DFT results

When a single gas-phase pair of neutral Ni and Pb atoms (for the lowest-energy unrestricted determinant found) is calculated with scalar-relativistic LDA (remark: unlike r2SCAN's), the net number of unpaired spins (1.5 Å apart) is 0.00. We ran scalar-relativistic PBE0 on an isolated pair of neutral Mn and Nb atoms (lowest electronic state found, spin-unrestricted) (remark: unlike r2SCAN's) and found that its net number of unpaired spins (0.4 Å apart) is 0.00. We ran scalar-relativistic r2SCAN on a single gas-phase pair of neutral K and Os atoms (for the lowest-energy unrestricted determinant found) and found that its net number of unpaired spins (0.3 Å apart) is 1, its net number of unpaired spins (0.35 Å apart) is 1, its net number of unpaired spins (0.4 Å apart) is 1, its net number of unpaired spins (0.45 Å apart) is 1, its net number of unpaired spins (0.5 Å apart) is 1 and its net number of unpaired spins (0.6 Å apart) is 1. When a single gas-phase pair of neutral Te and Au atoms (for the lowest-energy unrestricted determinant found) is calculated with scalar-relativistic r2SCAN, the net number of unpaired spins (0.9 Å apart) is 1, the net number of unpaired spins (1 Å apart) is 1, the net number of unpaired spins (1.1 Å apart) is 1, the net number of unpaired spins (1.2 Å apart) is 1, the net number of unpaired spins (1.3 Å apart) is 1 and the net number of unpaired spins (1.4 Å apart) is 1. We ran scalar-relativistic r2SCAN on an isolated pair of neutral Ti and Cr atoms (lowest electronic state found, spin-unrestricted) and found that its net number of unpaired spins (0.2 Å apart) is 2, its net number of unpaired spins (0.25 Å apart) is 2, its net number of unpaired spins (0.3 Å apart) is 2, its net number of unpaired spins (0.35 Å apart) is 2, its net number of unpaired spins (0.4 Å apart) is 2 and its net number of unpaired spins (0.45 Å apart) is 2. When a single gas-phase pair of neutral H and La atoms (for the lowest-energy unrestricted determinant found) is calculated with scalar-relativistic PBE0 (remark: unlike r2SCAN's), the net number of unpaired spins (1.4 Å apart) is 0.00, the net number of unpaired spins (1.5 Å apart) is 0.00 and the net number of unpaired spins (1.6 Å apart) is 0.00. We ran scalar-relativistic r2SCAN on a single gas-phase pair of neutral Cs and Ta atoms (for the lowest-energy unrestricted determinant found) and found that its net number of unpaired spins (0.4 Å apart) is 0.00, its net number of unpaired spins (0.45 Å apart) is 0.00, its net number of unpaired spins (0.5 Å apart) is 2, its net number of unpaired spins (0.7 Å apart) is 2, its net number of unpaired spins (0.8 Å apart) is 2 and its net number of unpaired spins (0.9 Å apart) is 2. When a single gas-phase pair of neutral Br and Mo atoms (for the lowest-energy unrestricted determinant found) is calculated with scalar-relativistic CCSD(T) (remark: unlike r2SCAN's), the net number of unpaired spins (1 Å apart) is 1, the net number of unpaired spins (1.5 Å apart) is 1 and the net number of unpaired spins (1.6 Å apart) is 3.